Li2B3N3Br2 (space group P321) by r2SCAN+rVV10 -> E_f -1.51 eV per atom
AgLaBaCl6 (space group P3) by r2SCAN+rVV10 -> E_f -2.43 eV per atom